Relaxed structures from a DFT study of the aqueous cleavage of the Ge-H bond of GeH2(GeH3)-H (a cluster model of germanium) by water (helped by NH3); 3 further explicit waters

They can include metastable forms and fragments. Learned potentials proposed many of the starting structures.

The reactants' complex (2 Ge, 17 H, 1 N and 4 O atoms, singlet), relaxed in B3LYP-D4 in a continuum of water:
24
pbc="F F F"
Ge 0.191 2.571 1.31
Ge 1.623 1.459 -0.312
H 0.868 0.347 -1.06
O -1.619 -1.495 -0.331
N -2.179 0.905 -1.45
O 0.01 -1.401 1.862
O 2.292 -2.257 0.599
O 0.532 -2.81 -1.573
H 0.961 3.7 2.025
H -1.044 3.188 0.622
H -0.308 1.583 2.386
H 2.138 2.48 -1.348
H 2.846 0.832 0.39
H -2.455 -1.969 -0.212
H -1.862 -0.597 -0.743
H -3.097 0.966 -1.896
H -2.127 1.667 -0.77
H -1.485 1.114 -2.173
H -0.623 -1.395 1.1
H 0.046 -0.479 2.163
H 2.82 -1.472 0.387
H 1.523 -1.903 1.112
H -0.265 -2.372 -1.201
H 1.216 -2.66 -0.886

The products' complex (2 Ge, 17 H, 1 N and 4 O atoms, singlet), relaxed in B3LYP-D4 in a continuum of water:
24
pbc="F F F"
Ge 0.102 2.843 -1.41
Ge -0.541 1.652 0.616
H -2.626 0.392 -1.816
O 0.057 -1.517 2.894
N 2.89 0.406 -0.334
O 0.394 0.076 0.66
O -0.806 -1.922 -0.715
O -1.559 -3.387 1.477
H 1.547 3.363 -1.28
H -0.837 4.041 -1.653
H 0.024 1.891 -2.619
H -0.2 2.416 1.914
H -2.011 1.196 0.644
H -0.499 -2.226 2.505
H 0.226 -0.915 2.132
H 2.862 0.483 -1.354
H 3.329 1.263 0.011
H 3.53 -0.362 -0.114
H -1.527 -1.512 -1.218
H -0.36 -1.164 -0.249
H -2.838 -0.013 -2.425
H -1.334 -2.925 0.63
H -1.164 -4.268 1.394
H 1.341 0.192 0.308
